DFT results

- (010) Cs4RbF5 surface (#12), t_film = 6.4 Å: PBE calculated energy gap 3.88 eV